{"formula": "gaseous VO(OMe)⁻", "case": "quartet, anion of: methoxooxovanadium", "xc": "ωB97X-D3(BJ)", "net Hirshfeld charge on the V atom [e]": -0.04, "Hirshfeld charge of the lone O atom attached to the central V atom [e]": -0.57, "Hirshfeld charge of the OMe group [e]": -0.40, "Hirshfeld spin density on V": 3.03, "integrated spin density on the monoatomic O ligand of the central V (Hirshfeld partitioning)": -0.08, "OCH3 group spin population (Hirshfeld)": 0.05}
{"formula": "gaseous V(SH)⁺", "case": "quartet, cation of: (sulfanyl)vanadium", "xc": "ωB97X-D3(BJ)", "net Hirshfeld charge on the V atom [e]": 0.95, "q_Hirshfeld(SH) [e]": 0.05, "Hirshfeld spin density on V": 3.07, "Hirshfeld spin population on the sulfanyl ligand": -0.07}
{"formula": "gaseous VMe3⁻", "case": "quartet, anion of: trimethylvanadium", "xc": "ωB97X-D3(BJ)", "net Hirshfeld charge on the V atom [e]": 0.17, "Hirshfeld fragment charge per coordinated methyl group [e]": -0.39, "Hirshfeld spin density on V": 2.84, "unpaired spin population on each methyl ligand from Hirshfeld analysis": 0.05}
{"formula": "gaseous VCl3I⁻", "case": "triplet, anion of: trichloroiodovanadium", "xc": "ωB97X-D3(BJ)", "net Hirshfeld charge on the V atom [e]": 0.19, "partial charge per Cl atom (Hirshfeld) [e]": -0.29, "net Hirshfeld charge on the I atom [e]": -0.31, "Hirshfeld spin density on V": 1.83, "spin population (Hirshfeld) of each chlorine atom": 0.04, "Hirshfeld spin density on I": 0.03}
{"formula": "gaseous VEtCl3", "case": "name: trichloro(ethyl)vanadium", "xc": "ωB97X-D3(BJ)", "net Hirshfeld charge on the V atom [e]": 0.36, "ethyl ligand charge (Hirshfeld) [e]": 0.01, "minimum Hirshfeld charge on a single Cl atom [e]": -0.14, "Hirshfeld charge of the most positive chlorine atom [e]": -0.11, "Hirshfeld spin density on V": 0.98, "Hirshfeld spin population of the C2H5 ligand": -0.04}
{"formula": "gaseous VF4⁺", "case": "singlet, cation of: vanadium tetrafluoride", "xc": "ωB97X-D3(BJ)", "net Hirshfeld charge on the V atom [e]": 1.05, "partial charge per F atom (Hirshfeld) [e]": -0.01}
{"formula": "gaseous VBr3", "case": "name: vanadium tribromide", "xc": "ωB97X-D3(BJ)", "net Hirshfeld charge on the V atom [e]": 0.37, "minimum Hirshfeld charge on a single Br atom [e]": -0.13, "Hirshfeld charge of the most positive bromine atom [e]": -0.11, "Hirshfeld spin density on V": 1.95, "minimum Hirshfeld spin population on any Br atom": 0.00, "highest bromine atomic spin population (Hirshfeld)": 0.03}
{"formula": "gaseous V(NMe2)2⁺", "case": "triplet, cation of: bis(dimethylamido)vanadium", "xc": "ωB97X-D3(BJ)", "net Hirshfeld charge on the V atom [e]": 0.62, "sum of Hirshfeld atomic charges within each NMe2 ligand [e]": 0.19, "Hirshfeld spin density on V": 2.17, "Hirshfeld spin population summed over the atoms of each NMe2 ligand": -0.08}
{"formula": "gaseous VO(OMe)3", "case": "name: trimethoxooxovanadium", "xc": "ωB97X-D3(BJ)", "net Hirshfeld charge on the V atom [e]": 0.62, "Hirshfeld charge of the lone O atom attached to the central V atom [e]": -0.31, "net Hirshfeld charge per methoxo group [e]": -0.11}
{"formula": "gaseous VCl3I", "case": "name: trichloroiodovanadium", "xc": "ωB97X-D3(BJ)", "net Hirshfeld charge on the V atom [e]": 0.28, "partial charge per Cl atom (Hirshfeld) [e]": -0.09, "net Hirshfeld charge on the I atom [e]": -0.01, "Hirshfeld spin density on V": 0.96, "spin population (Hirshfeld) of each chlorine atom": 0.02, "Hirshfeld spin density on I": -0.01}
{"formula": "gaseous V(vinyl)Cl3⁻", "case": "triplet, anion of: trichloro(vinyl)vanadium", "xc": "ωB97X-D3(BJ)", "net Hirshfeld charge on the V atom [e]": 0.25, "net Hirshfeld charge of the vinyl fragment [e]": -0.29, "partial charge per Cl atom (Hirshfeld) [e]": -0.31, "Hirshfeld spin density on V": 1.84, "Hirshfeld α − β electron population of the CH=CH₂ ligand": 0.02, "spin population (Hirshfeld) of each chlorine atom": 0.05}